Calculated properties

| crystal | system | method | remark | result |
|---|---|---|---|---|
| gas-phase dissociative electron attachment e⁻ + ZrCl4(PMe3) → ZrCl3(PMe3)⁻ + Cl | - | B2GP-PLYP-D3(BJ)//ωB97X-D3(BJ) | not checked against measurements | thermodynamic threshold (T = 0 K) 3.82 eV |
| the 180° domain wall on (110) in polar orthorhombic (Pca21) Hf0.5Zr0.5O2 | with the tetragonal pattern kept and the polar layers shifted by half a cell, cations ordered in planes that alternate along a | r2SCAN+rVV10 | not checked against measurements | E_DW 398.6 mJ/m²; domain-wall migration barrier for a one-step shift of the whole wall, with O staying in its cation tetrahedron 25.4 mJ/m²; electric field at which the rigid-wall migration barrier vanishes at 0 K, with oxygen staying inside its cation tetrahedron 1.6 MV/cm; polarization change across the domain wall, O staying in its cation tetrahedron 108.0 μC cm⁻²; expansion across the domain wall 8 pm |
| T-phase (P42/nmc) ZrO₂ (110) film with 6 layers of metal ions and vacuum on both sides | indexed on a 3.6 × 3.6 × 5.2 Å cell, at +3% biaxial strain, bare, held to its symmetry | HSE06 on r2SCAN+rVV10 geometries | not checked against measurements | parent-crystal energy at the film's strain, referenced to the bulk monoclinic P21/c phase at zero strain 172.7 meV per cation |
| CF₃⁺ + Se⁻ ion-pair channel in gas-phase electron–Se(CF₃) collisions | - | ωB97M-V//ωB97X-D3(BJ) | not checked against measurements | thermodynamic threshold (T = 0 K) 9.61 eV |
| α-cristobalite SiO₂(101) surface with 4.9 single silanols/nm² | etch step (*O)2SnF2 + H2O(g) → (*O)SnF2(OH) + *OH (H2O breaking the Sn-O back bond; once the site has reacted with 1 HF; Sn in place of the reacting Si atom; the site also has a dative bond to *OH), 1.63 nm² cell | r2SCAN+rVV10 | this method missed its lab check on barriers; the saddle covers only part of the step | reaction barrier measured from the adsorbed initial state 1.54 eV; E_TS (relative to separated reactants) 0.37 eV; backward activation energy E_a,b 0.67 eV |
| cleavage of the Si–O bond by HF in water for the Si(OSiH₃)(OH)₂-OSiH₃ cluster model of SiO₂ | 4 further explicit waters, etchant at 1 mol/L, associative path | PBE0-D3(BJ)/SMD//B3LYP-D4 | this method missed its lab check; in ωB97M-V/SMD it lies below a neighboring minimum, so is no barrier from that side | Gibbs free energy of the second transition state (H transfer) relative to the separated reactants at 25 °C 47.3 kJ/mol; Gibbs free energy of TS3 (Si-O bond cleavage) relative to the separated reactants at 25 °C 49.8 kJ/mol |
| a free-standing (001) film of 6 cation layers cut from polar orthorhombic (Pca21) Hf0.5Zr0.5O2 | polar axis c, Hf and Zr in alternate planes, in-plane lattice relaxed, with areas as cut, with 1 × (OH⁻ added on the positive face and H⁺ added on the negative face) per 26 Å² cell | r2SCAN+rVV10 | not checked against measurements | normalised mid-film polar displacement δ/δ_bulk along the bulk displacement direction 109 %; modulus of the in-plane polar displacement u_IP (cations relative to anions, slab centre) 0.004 Å; cation off-centering with respect to the anion sublattice in the middle of the film, toward the positive face 0.316 Å |
| pristine Al-terminated (100) surface of CsCl-type RuAl | 142 Å² surface cell | LAK + Boltzmann transport | the same calculation in r2SCAN missed its lab check on pure metals | surface diffuseness 1 − p (0 = fully specular) 0.014; one surface's contribution to (ρ − ρ_0)d in a thick film 0.12 μΩ cm nm; diffuse scattering fraction 1 - p before relaxation (0 for specular scattering) 0.063; dρ/d(1/t) per surface in the thick-film limit for specularity parameter p = 0 8.22 μΩ cm nm |
| polar orthorhombic (Pca21) Hf₀.₅Zr₀.₅O₂ with Zn on 3.12% of the cation sites and compensating vacancies on 1.56% of the O sites | stress-free, one quasi-random Zr16Hf15ZnO63 cell, uniform polarization reversal with the polar and spacer layers swapping roles | PBEsol | the same calculation in r2SCAN+rVV10 missed its lab check; another path to the same state is lower; real films switch at far lower fields | forward-switching intrinsic E_c, from the steepest gradient of the energy–polarization path 16.7 MV/cm; intrinsic coercive field for backward switching, from the steepest slope of the energy path 14.1 MV/cm |
| bare NiAl(110) | surface Al atom (bonded to 6 Ni and 2 Al, and to Cl of the adsorbate; 0.2 Å above the adsorbate-free surface's top heavy atom; one of 2 alike) beside intact adsorbed MoO2Cl2, coverage 1.08 per nm² | RPBE ΔSCF on r2SCAN+rVV10 geometries | its lab check passed, but had no case like this | Al 2p3/2 chemical shift referenced to the substrate's own Al 2p3/2 line 0.43 eV |
| gas-phase reaction Hf(N(CH3)2)3Cp + Si(NH2)4 → Hf(NHSi(NH2)3)(N(CH3)2)3 + CpH | second reactant: a molecular model of an amino group; surface modeled: silicon nitride | transition-state theory with Eckart tunneling on r2SCAN-D4//ωB97X-D3(BJ) | not checked against measurements; another of the model's groups binds in the highest saddle, which may lie too low | log₁₀ of the second-order rate constant (cm³ molecule⁻¹ s⁻¹) in the infinite-pressure limit at 100 °C -23.9; log₁₀ of the second-order rate constant (cm³ molecule⁻¹ s⁻¹) in the infinite-pressure limit at 200 °C -22.4; log₁₀ of the second-order rate constant (cm³ molecule⁻¹ s⁻¹) in the infinite-pressure limit at 300 °C -21.3; log₁₀ of the second-order rate constant (cm³ molecule⁻¹ s⁻¹) in the infinite-pressure limit at 400 °C -20.6 |
| perovskite SrTiO3 with 1 Y for Ti and 1 F for O in 8 formula units | lowest arrangement found, stress-free, space group P1, pseudocubic axes a ≤ b ≤ c | r2SCAN+rVV10 | not checked against measurements | cell length a 3.947 Å; b 3.950 Å; c lattice parameter 3.965 Å; V_cell/Z 61.83 Å3; average cation–anion–cation bond angle between linked octahedra 164.0 °; maximum lattice angle deviation from 90° 0.2 ° |